DFT results

At the PBEsol level, CaLiZrIn (F-43m) shows an elastic tensor component C44 of 44.84 GPa, a Poisson's ratio (Hill) of 0.248, a longitudinal sound velocity vl (polycrystalline) of 4.605 km/s, an isotropic aggregate VS of 2.664 km/s and a Debye temperature derived from elastic moduli of 308.8 K.
At the LDA level, RbAu₃Si (R3m) shows an elastic tensor component C44 of 14.16 GPa, a Poisson's ratio (Hill) of 0.394, a longitudinal sound velocity vl (polycrystalline) of 3.090 km/s, an isotropic aggregate VS of 1.295 km/s and a Debye temperature derived from elastic moduli of 155.2 K.
According to PET-MAD-S 1.6 (machine-learned potential), RbLaF₄ (P4/mmm) has an elastic tensor component C44 of 23.68 GPa, a Poisson's ratio (Hill) of 0.291, a longitudinal sound velocity vl (polycrystalline) of 4.573 km/s, an isotropic aggregate VS of 2.482 km/s and a Debye temperature derived from elastic moduli of 313.5 K.
At the PET-OMat-S (machine-learned potential) level, Ta₂V₃Co (R-3m) shows an elastic tensor component C44 of 79.97 GPa, a Poisson's ratio (Hill) of 0.322, a longitudinal sound velocity vl (polycrystalline) of 5.279 km/s, an isotropic aggregate VS of 2.703 km/s and a Debye temperature derived from elastic moduli of 369.3 K.
At the PET-OMat-S (machine-learned potential) level, Li₂RhO₂F (P-3m1) shows an elastic tensor component C44 of 32.98 GPa, a Poisson's ratio (Hill) of 0.317, a longitudinal sound velocity vl (polycrystalline) of 5.556 km/s, an isotropic aggregate VS of 2.879 km/s and a Debye temperature derived from elastic moduli of 454.1 K.
According to MACE-MPA-0 (machine-learned potential), SrCdSbH (P3m1) has an elastic tensor component C44 of 29.19 GPa, a Poisson's ratio (Hill) of 0.251, a longitudinal sound velocity vl (polycrystalline) of 3.523 km/s, an isotropic aggregate VS of 2.032 km/s and a Debye temperature derived from elastic moduli of 232.5 K.
According to EAM (force field), MoFe4 (I4/m) has an elastic tensor component C44 of 112.4 GPa, a Poisson's ratio (Hill) of 0.304, a longitudinal sound velocity vl (polycrystalline) of 5.878 km/s, an isotropic aggregate VS of 3.121 km/s and a Debye temperature derived from elastic moduli of 448.5 K.
At the PET-OMAD-S (machine-learned potential) level, TiMoCN (P31m) shows an elastic tensor component C44 of 142.9 GPa, a Poisson's ratio (Hill) of 0.290, a longitudinal sound velocity vl (polycrystalline) of 8.085 km/s, an isotropic aggregate VS of 4.395 km/s and a Debye temperature derived from elastic moduli of 664.1 K.